Simulation summary

Ru(0001)–amorphous SiO2–Ru(0001) junction with O added at an areal density of 1.1 nm⁻², added O atom (bonded to 4 Ru at 1.91 to 1.93 Å; 3.5 Å into the electrode from the electrode's outer plane) at interstitial O (3.5 Å into the electrode from the electrode's outer plane) in a stack | r2SCAN (remark: one small model of the interface) | Bader charge of O (ground state) -0.98 e
baddeleyite-type hafnium(IV) oxide, niobium–fluorine complex (Nb_Hf–F_i), charge 0, atom: O with 1 Nb at 1.95 Å and 2 Hf at 2.11 to 2.15 Å, 1.9 Å from the defect | r2SCAN | Bader charge of O (ground state) -1.22 e | change in the Bader charge of O (from the perfect crystal) 0.07 e
zircon-type ZrSiO4, vacancy–vacancy complex (V_O–V_Zr), charge 0, atom: O with 1 O at 1.49 Å, 1 Si at 1.71 Å and 1 Zr at 2.41 Å, 2.2 Å from the defect | r2SCAN | Bader charge of O (ground state) -0.84 e | change in the Bader charge of O (from the perfect crystal) 0.64 e
β-Ga2O3 in C2/m, F on O's site next to In on Ga's site, charge +1, on the Ga site with 6 O at 1.94 to 2.07 Å and the O site with 3 Ga at 1.84 to 1.94 Å | r2SCAN | Bader charge of O (one atom 2.2 Å from the defect's centre) -1.30 e | Bader charge of O (mean over 2 atoms 2.4 Å from the defect's centre) -1.29 e | Bader charge of O (one atom 2.5 Å from the defect's centre) -1.28 e | Bader charge of Ga (one atom 2.5 Å from the defect's centre) 2.00 e | Bader charge of Ga (one atom 2.7 Å from the defect's centre) 1.94 e | Bader charge of O (one atom 2.9 Å from the defect's centre) -1.29 e
α-quartz GeO2 in P3121, Si on Ge's site next to Y on Ge's site, charge -1 | r2SCAN | Bader charge of O (one atom 3.4 Å from the defect's centre) -1.31 e | Bader charge of Ge (one atom 3.5 Å from the defect's centre) 2.54 e | Bader charge of O (mean over 2 atoms 3.5 Å from the defect's centre) -1.27 e | Bader charge of Ge (one atom 3.7 Å from the defect's centre) 2.51 e | Bader charge of Ge (one atom 3.8 Å from the defect's centre) 2.48 e | Bader charge of Ge (one atom 4.0 Å from the defect's centre) 2.52 e
sapphire (aluminum(III) oxide), nitrogen–yttrium complex (N_O–Y_Al), charge +1 | r2SCAN | Bader charge of O (one atom 3.2 Å from the defect's centre) -1.66 e | Bader charge of O (one atom 3.3 Å from the defect's centre) -1.62 e | Bader charge of O (one atom 3.4 Å from the defect's centre) -1.67 e | Bader charge of Al (one atom 3.7 Å from the defect's centre) 2.51 e | Bader charge of O (one atom 3.9 Å from the defect's centre) -1.67 e | Bader charge of O (mean over 2 atoms 4.1 Å from the defect's centre) -1.68 e
α-cristobalite SiO2(101) with 4.9 single silanols per nm², surface O atom (bonded to H and Si, and to Sc of the adsorbate; level with the adsorbate-free surface's top heavy atom) beside the adsorbed product of the step O-Sc(C5H5)2* + O3 → O-Sc(C5H5)(C5H5O3)* (earlier: ScCp3 binds at O-H and loses Cp as CpH), coverage 0.61 per nm² | r2SCAN on r2SCAN+rVV10 geometries (remark: the product may have lower forms) | Bader charge of O (ground state) -1.47 e | Bader charge of O (with the core hole, counting its charge) -0.89 e
hydroxylated hexagonal La2O3(0001), with 10.0 OH per nm², surface O atom (bonded to 2 La, and to Ta of the adsorbate; level with the adsorbate-free surface's top heavy atom) beside the adsorbed product of the step O-H* + O-Ta(NMe2)4* → (O)2Ta(NMe2)3* + HNMe2 (earlier: Ta(NMe2)5 binds at O-H and loses NMe2 as HNMe2), coverage 0.83 per nm² | r2SCAN on r2SCAN+rVV10 geometries (remark: one of several forms of this termination; the surface is metastable, as it has a lower form; the product may have lower forms) | Bader charge of O (ground state) -1.24 e
bare GaN (10-10) substrate, O atom (in C6O5W; bonded to C, and to Ga of the surface; O-C 1.27 Å, O-surface Ga 2.03 Å) of reacted W(CO)6 (split into C6O5W (on Ga and N) and O (on Ga)), coverage 1.01 per nm² | r2SCAN on r2SCAN+rVV10 geometries (remark: other products may be lower) | Bader charge of O (ground state) -1.23 e | Bader charge of O (with the core hole, counting its charge) -0.75 e | adsorbate's gain of Bader electrons with the core hole (which overstates the charge transfer) 0.38
hydroxylated (0001) surface of wurtzite ZnO with 5.6 bridging OH groups per nm², surface O atom (bonded to H and Zn, and to Zn of the adsorbate; donating an H bond to O; 0.6 Å above the adsorbate-free surface's top heavy atom) beside the adsorbed product of the step O-ZnEt* + H2O2 → O-Zn(OEt)* + H2O (earlier: ZnEt2 binds at O-H and loses Et as C2H6), coverage 0.92 per nm² | r2SCAN on r2SCAN+rVV10 geometries (remark: the slab has an unscreened polarization field; the product may have lower forms) | Bader charge of O (ground state) -1.30 e | Bader charge of O (with the core hole, counting its charge) -0.82 e
monoclinic zirconium(IV) oxide in P21/c, #14, strontium–titanium complex (Sr_Zr–Ti_Zr), charge -2 | r2SCAN | Bader charge of O (one atom 0.9 Å from the defect's centre) -1.19 e | Bader charge of O (one atom 2.2 Å from the defect's centre) -1.28 e | Bader charge of O (one atom 2.4 Å from the defect's centre) -1.25 e | Bader charge of O (one atom 2.6 Å from the defect's centre) -1.35 e | Bader charge of Zr (one atom 3.1 Å from the defect's centre) 2.65 e | Bader charge of O (mean over 2 atoms 3.1 Å from the defect's centre) -1.35 e
Ir(111) with a quarter monolayer of O adsorbed at fcc hollows in a (2×2) pattern, O atom (bonded to C, and to Ir of the surface) of intact adsorbed EtCOOH, coverage 0.98 per nm² | r2SCAN on r2SCAN+rVV10 geometries (remark: at best metastable, as a reacted form is lower) | Bader charge of O (ground state) -1.17 e | Bader charge of O (with the core hole, counting its charge) -0.72 e | adsorbate's gain of Bader electrons with the core hole (which overstates the charge transfer) 0.48
clean (111) surface of copper, O atom (bonded to C; one of 6 alike) of intact adsorbed dicobalt hexacarbonyl tert-butylacetylene, coverage 0.67 per nm² | r2SCAN on r2SCAN+rVV10 geometries (remark: partly dissociated, with a bond stretched by over 18%) | Bader charge of O (ground state) -1.16 e | Bader charge of O (with the core hole, counting its charge) -0.75 e | adsorbate's gain of Bader electrons with the core hole (which overstates the charge transfer) 0.84 | range of the initial-state O 1s shifts over the like atoms (highest less lowest) 0.44 eV
clean Y2O3(111) (bixbyite, space group Ia-3), surface O atom (bonded to H and 3 Y; 0.2 Å above the adsorbate-free surface's top heavy atom) beside reacted hexafluoroacetylacetone (enol) (split into C5HF6O2 (on Y) and H (on O)), coverage 0.52 per nm² | r2SCAN on r2SCAN+rVV10 geometries (remark: other products may be lower) | Bader charge of O (ground state) -1.41 e | Bader charge of O (with the core hole, counting its charge) -0.86 e
magnesium monoxide, aluminum–vacancy complex (Al_Mg–V_Mg), charge -1, atom: O with 1 Al at 1.90 Å and 4 Mg at 2.00 to 2.20 Å, 1.9 Å from the defect | r2SCAN | Bader charge of O (ground state) -1.66 e | change in the Bader charge of O (from the perfect crystal) 0.01 e
clean anatase-TiO2(101) slab, surface O atom (bonded to 2 Ti, and to Si of the adsorbate; 0.1 Å above the adsorbate-free surface's top heavy atom) beside reacted SiF4 (split into F3Si (on O and Ti) and F (on Ti)), coverage 0.86 per nm² | r2SCAN on r2SCAN+rVV10 geometries (remark: other products may be lower) | Bader charge of O (ground state) -1.46 e | Bader charge of O (with the core hole, counting its charge) -0.86 e
tetragonal hafnium(IV) silicate in I41/amd, #141, phosphorus substitutional on silicon (P_Si), charge -1 | r2SCAN | Bader charge of O (mean over 2 atoms 3.2 Å from the defect's centre) -1.46 e | Bader charge of Hf (one atom 3.4 Å from the defect's centre) 2.71 e | Bader charge of O (one atom 3.4 Å from the defect's centre) -1.48 e | Bader charge of O (mean over 3 atoms 3.5 Å from the defect's centre) -1.48 e | Bader charge of Hf (one atom 4.1 Å from the defect's centre) 2.68 e | Bader charge of O (one atom 4.5 Å from the defect's centre) -1.45 e
clean (111) surface of aluminum, O atom (bonded to H and C, and to Al of the surface) of intact adsorbed iPrOH, coverage 0.91 per nm² | r2SCAN on r2SCAN+rVV10 geometries | Bader charge of O (ground state) -1.34 e | Bader charge of O (with the core hole, counting its charge) -0.99 e | adsorbate's gain of Bader electrons with the core hole (which overstates the charge transfer) 0.49
TiN in Fm-3m, cleavage through a sheet of interstitial O in the (100) plane, 2.79 O per nm² or 1 per 4 primitive cells of the plane, neutral cell, cut between atomic planes 2.12 Å apart, with Ti and N outermost on both sides, with O in the crystal before cleaving | r2SCAN | Bader charge of O -1.15 e | shortest O-Ti distance 1.927 Å | expansion normal to the sheet 0.33 Å